Computed values

1. B3 MgTe: PET-OMAD-S (machine-learned potential) bulk modulus 40 GPa
2. MoS<sub>2</sub>, 2D sheet, uniaxial Δa/a<sub>0</sub> = +3%, with a the shortest lattice vector: PBEsol lowest optical phonon at the zone centre (negative if imaginary) 280.6 cm⁻¹
3. BaSrPb2O6 (Imm2), +3% shear strain between [100] and [010]: WC hole mass (harmonic mean over directions) 2.073 m_e, energy relative to the unstrained cell 1.187 meV/atom, shear stress 0.829 GPa
4. SrAgAs (No. 194): HSEsol calculated smallest direct gap 0.279 eV
5. Ga<sub>2</sub>AlPAs<sub>2</sub> (No. 44), +2.4% uniaxial deformation along [001]: PBE volume 22.9 Å³ per atom
6. Fe<sub>3</sub>CoPt<sub>3</sub>Ni (No. 10): PBEsol lattice constant a 4.511 Å, lattice constant b 2.648 Å, lattice constant c 8.663 Å, density 14.21 g/cm³, mean distance to the nearest neighbour 2.564 Å, β of the conventional cell 100.7 °
7. Al<sub>3</sub>P<sub>2</sub>As (No. 156), -2.4% uniaxial deformation along [0001]: GW (G0W0@LDA) calculated band gap 1.93 eV
8. MnVNP (Cc), +1.6% biaxial strain in the (001) plane: MACE-MPA-0 (machine-learned potential) energy relative to the unstrained cell 3.063 meV/atom, mean in-plane stress, positive in tension 2.772 GPa
9. Ag<sub>2</sub>Te (No. 139): PBEsol lattice constant a 4.807 Å, lattice constant c 6.200 Å, density 7.958 g/cm³, mean distance to the nearest neighbour 2.860 Å; vs measured: Ag2Te (hessite, monoclinic, P21/c): density = 8.4 g/cm³ (specific gravity of mineral)
10. CoMnP (No. 189), Amm2 symmetry before relaxation: PBE magnetic moment 0.96 μB per atom; vs measured: CoMnP (Pnma): saturation moment per atom = 1 μB (approximate)
11. Y<sub>3</sub>Sc<sub>3</sub>InN<sub>7</sub> (No. 160): PET-OMat-S (machine-learned potential) elastic constant C44 99.15 GPa, Poisson's ratio (Hill average) 0.230, longitudinal speed of sound in a polycrystal 7.504 km/s, transverse speed of sound in a polycrystal 4.444 km/s, elastic Debye temperature 621.9 K
12. Hg<sub>6</sub>SeS<sub>2</sub>Te<sub>3</sub> (No. 157), (10-10)-plane biaxial strain: -1.5%: PBEsol energy relative to the unstrained cell 2.468 meV/atom, mean in-plane stress, positive in tension -0.840 GPa